First-principles data

We ran PBEsol on substitutional Mo on the Cu site (Mo_{Cu}) in stannite ZnCu2GeS4 in I-42m (1 in every 10 substituted) and found that its ΔE_sub is 2.4 eV.